Task: estimate the PBEsol result for Sc₂Pd₂Pb (space group P4/mbm, tetragonal).
Answer: electronic DOS in a window of about ±0.2 eV centered on the Fermi energy 0.573 states/eV per atom, G_VRH 36.30 GPa, Young's modulus E in the Hill approximation 97.47 GPa, elastic modulus C11 154.3 GPa, elastic modulus C12 81.34 GPa and elastic modulus C13 78.97 GPa